| Formula | Symmetry | Case | Method | Result |
|---|---|---|---|---|
| ZrAuSn | P-6m2 | - | GGA-PBEsol | volume 20.1 Å³/atom |
| Sn2Ge3Se2Te3 | Imm2 | +3% uniaxial deformation along [001] | r²SCAN | mean transverse strain -0.555 % |